rev-vdW-DF2//r2SCAN+rVV10 predicts that the reaction O-[C4H12NSi]* + AlMe3 → O-AlMe2* + [C4H12NSi]Me (AlMe3 = trimethylaluminium) at a full inhibitor layer of bis(dimethylamino)dimethylsilane (bound by SiMe2(NMe2)2 + H* → SiC4H12N* + C2H7N; 2.1 per nm²) on amorphous SiO2 with 4.1 OH per nm² (1.45 nm² cell) (remark: not checked against measurements; one patch of a glass that a learned potential made; the slab has a lower form) has an apparent barrier (transition state vs. separated reactants) of 0.74 eV, an activation energy from the adsorbed state of 1.86 eV and an energy change of reaction from isolated reactants to adsorbed products of -1.30 eV.